DFT results

crystal, case, functional, remark, result
wurtzite Al₀.₇₅Sc₀.₂₅N with 16.7% La on the cation sublattice, "(0001) film, in-plane biaxial strain -1%, a single quasi-random Al₂₈Sc₁₂La₈N₄₈ configuration, best (lowest) unconstrained path found for reversing P in 48 f.u.", r2SCAN+rVV10, the saddle is unconfirmed, V/N_cation at the transition state 25.78 Å3; transition-state c/a ratio 1.612; calculated band gap (at the transition state) 2.18 eV
amorphous-phase InGaZnO₄, "O atom (bonded to 2 Ga and 1 Zn; 2.67 Å from the defect) at an O vacancy (charge +2; the missing O was bonded to 1 Ga and 2 Zn; nearest metals Zn at 2.3 Å, Zn at 3.0 Å, Ga at 3.4 Å, Zn at 3.5 Å and Ga at 3.6 Å)", HSE06 on r2SCAN geometries, such values missed their lab check; a learned potential made the glass; includes a lasting rearrangement of the glass, ¹⁷O QCC (C_Q) 5.16 MHz